According to r²SCAN with HSE06 band edges + a polaron self-interaction correction, Pd on Pb's site in tetragonal PbTiO3 (P4mm) (in the growth that favours it most, with chemical potentials relative to the elements of 0 eV for Pd and -1.49 eV for Pb) (remark: not checked against measurements) has an E<sub>f</sub>(q = +1, E<sub>F</sub> = E<sub>VBM</sub>) of 0.66 eV. At the DFT-r2SCAN level, interstitial O near the interface of amorphous HfO2 on amorphous In3GaZn2O8 (5.4 Å into the amorphous In3GaZn2O8 from interface 2, bonded to 2 O at charge +2, bonded to 2 In + 1 Zn at charge -2) (remark: one site in one model; a metastable level in HSE06; the glass itself may hold the carrier; its depth differs with its charge; the same calculation in HSE06 missed its lab check) shows a defect level (+2/+1) above E<sub>V</sub> of a-In<sub>3</sub>GaZn<sub>2</sub>O<sub>8</sub> of 0.04 eV. At the r²SCAN-D4//ωB97X-D3(BJ) level, the reactant complex of the gas-phase ligand exchange TaH3Cp2 + AlH3 → TaH4Cp + AlH2Cp (total electron spin 0) (remark: not checked against measurements) shows a 298 K enthalpy referenced to the isolated reactants of -92.4 kJ mol⁻¹. According to LAK on r²SCAN geometries, heavily Si-doped InN (P6₃mc) at a doping level of 8.9×10²⁰ cm⁻³ (2.78% of In replaced) (periodic neutral impurities, r2SCAN lattice of the undoped host, spin-orbit coupling neglected) (remark: the same calculation in HSE06 missed its lab check) has an electron optical mass parallel to c for the rigid-band host at equal carrier concentration of 0.391 m0 and an optical effective mass normal to c of the undoped host at the same electron density in the rigid-band approximation of 0.425 m0. At the r²SCAN on HSE06 geometries level, the Mg<sub>Al</sub>-O<sub>N</sub> associate in wurtzite AlN (P6<sub>3</sub>mc, #186) (charge +1, spin 1/2, about Cs symmetry, nucleus: Al with 4 N at 1.89 Å, 2.89 Å from the atom with the most spin) shows a quadrupole coupling constant C<sub>Q</sub>(²⁷Al) of 1.15 MHz and a N↑ − N↓ in the atom's Voronoi cell of -0.004 electrons. According to RPBE//r²SCAN+rVV10, the etch step (*Si)2(*SiH)SiH + Br(g) → (*Si)2(*SiH)Si• + HBr(g) (Br• taking H) on H-terminated Si(100)-(2×1) (one H per dimer atom) (simulation box with 1.18 nm² in-plane area) (remark: r2SCAN+rVV10 missed its lab check on barriers; a barrierless path may exist; a lower path may exist; semilocal DFT tends to lower or remove radicals' barriers; the saddle may be that of another motion; without the halogen atom's spin-orbit coupling) has a barrier height relative to the separated reactants of -0.58 eV. According to r²SCAN+rVV10, a bilayer of SnSSe (S-Sn-Se from the bottom) with its upper layer shifted 5/12 of the cell's long diagonal from AbC CbA stacking (sites lettered from the bottom, anions in capitals, AbC AcB is at 1/3) (remark: not checked against measurements) has a relative energy ΔE (reference: AbC AcB stacking) of 9.06 meV per unit cell, a vertical separation between the closest atomic planes of neighboring layers of 3.184 Å and an electrostatic potential jump from the vacuum below to the vacuum above of 560.4 mV. At the DFT-r2SCAN level, an In atom (bonded to 6 O; to 5 O without the defect; 2.97 Å from the defect) at interstitial H (charge +1; as a hydroxyl; nearest metals Ga at 2.7 Å, Ga at 2.7 Å, In at 2.8 Å, In at 2.8 Å and In at 3.0 Å) in amorphous In-Ga-Zn oxide (In:Ga:Zn = 4:1:1) (remark: such values missed their lab check, which had only other elements; a learned potential made the glass) shows a ¹¹⁵In NMR quadrupolar coupling parameter C_Q of -208 MHz and an electric field gradient asymmetry parameter of 0.60. According to DFT-PBEsol, Mg in place of Ni at the Σ = 5 (310) symmetric tilt grain boundary (tilt axis [001]) in fluorite NiSi<sub>2</sub> (solute coverage of one atom per 0.92 nm²) (remark: not checked against measurements) has a min E<sub>seg</sub> vs. substitutional solute in bulk NiSi<sub>2</sub> (E<sub>seg</sub> < 0: segregation favored) of -2.86 eV. At the r²SCAN on HSE06 geometries level, the point defect Ni<sub>Al</sub> in α-Al<sub>2</sub>O<sub>3</sub> (charge -2, spin 1/2, about C1 symmetry, nucleus: Ni with 4 O at 1.97 to 2.24 Å, part of the defect and with the most spin) (remark: not checked against measurements) shows an eQV_zz/h for ⁶¹Ni of 99.2 MHz. According to PBEsol ΔSCF on r²SCAN+rVV10 geometries, a surface Hf atom (bonded to 3 O and 3 F, and to O of the adsorbate; 2.7 Å below the adsorbate-free surface's top heavy atom) beside intact adsorbed Mo(CO)6 on amorphous HfO<sub>2</sub> with a surface fluorine density of 6.7 nm⁻² (surface concentration Γ = 0.84 nm⁻²) (remark: its lab check passed, but had no case like this; one small patch, and a learned potential made the glass; the surface is metastable, as it has a lower form; its calibration, in a metal, may not carry over; less sure for a transition metal in a compound) has a BE(Hf 4f7/2) relative to E<sub>vac</sub> of the surface prior to adsorption (single-line experimental calibration) of 22.31 eV. At the transition-state theory with Eckart tunneling on PW6B95-D3(BJ)//ωB97X-D3(BJ) level, the gas-phase protolysis Mo(CH2CHCH2)Cp(CO)2 + CH3CH(CH3)OH → Mo(CH3CH(CH3)O)Cp(CO)2 + CH3CHCH2 (remark: the same calculation in ωB97M-V missed its lab check on rates) shows a log10 of the high-pressure-limit rate constant (cm³ molecule⁻¹ s⁻¹) at 100 °C of -28.6, a log10 of the high-pressure-limit rate constant (cm³ molecule⁻¹ s⁻¹) at 200 °C of -25.9, a log10 of the high-pressure-limit rate constant (cm³ molecule⁻¹ s⁻¹) at 300 °C of -24.1 and a log10 of the high-pressure-limit rate constant (cm³ molecule⁻¹ s⁻¹) at 400 °C of -22.8. At the r²SCAN+rVV10 level, the reaction NH2(surface) + HF(g) → F(surface) + NH3(g) on α-cristobalite SiO<sub>2</sub>(101) in reconstructed form, with surface NH<sub>2</sub>, after F substitution of 3.7 NH<sub>2</sub> per nm² (periodic surface cell, 1.63 nm² in area) (remark: not checked against measurements; the surface is metastable, as it has a lower form) shows a coverage-averaged reaction energy, 0 → this coverage of -0.83 eV and an interval-averaged reaction energy (coverage from 2.5/nm² to the current coverage) of -0.81 eV. According to harmonic transition-state theory on r²SCAN+rVV10//rev-vdW-DF2, CH<sub>3</sub>CH(CH<sub>3</sub>)OH(ad) → CH<sub>3</sub>C(CH<sub>3</sub>)OH(ad) + H(ad) on Cp/Ir(111) (Cp precoverage 1.9 × 10¹⁴ cm⁻²) (slab area 1.61 × 10⁻¹⁴ cm² per cell) (remark: the same calculation in rev-vdW-DF2 missed its lab check on clean surfaces' barriers; the layer has a lower arrangement that the search missed; may be too fast, as any rise to the separated fragments isn't counted) has a 200 °C forward rate constant, log10(k/s⁻¹) of 5.7, a 300 °C forward rate constant, log10(k/s⁻¹) of 6.9 and a 400 °C forward rate constant, log10(k/s⁻¹) of 7.8. At the r²SCAN+rVV10 level, the band of the N-H stretch of weakly hydrogen-bonded NH bonded to two Si (one mode per cell) at the reacting site after the step O-H* + HfCl4 → O-HfCl3* + HCl on β-Si3N4(0001) with 6.0 OH and 6.0 NH per nm² (1.5 nm² cell) (remark: the product may have lower forms) shows a bond length averaged over the stretching bonds of 1.017 Å, a longitudinal Cartesian force constant between the bonded atoms of 40.0 eV/Å² and a hydrogen-bonding distance r(H···O) of 2.39 Å. At the r²SCAN ΔSCF on r²SCAN+rVV10 geometries level, a surface Zn atom (bonded to 3 S, and to O of the adsorbate; 0.3 Å below the adsorbate-free surface's top heavy atom) beside intact adsorbed MeOH on bare zinc-blende ZnS(110) (surface concentration Γ = 0.82 nm⁻²) (remark: its lab check passed, but had no case like this) shows a ΔE<sub>B</sub>(Zn 2p3/2) relative to the substrate line of -0.18 eV, an initial-state contribution to the Zn 2p3/2 core-level shift relative to the substrate peak of -0.56 eV and a final-state component of the Zn 2p3/2 CLS (referenced to the substrate line) of 0.38 eV.